Calculated properties

* AlBiCu₂OSe₃ (P1, No. 1): SevenNet-0 (machine-learned potential) formation energy -0.64 eV per atom